tetragonal VLi2Se2 (P-4m2) | DFT-PBEsol | volume 21 Å³/atom
orthorhombic Pb3S2Se (Immm) | PET-OMat-S (machine-learned potential) | volume 28 Å³/atom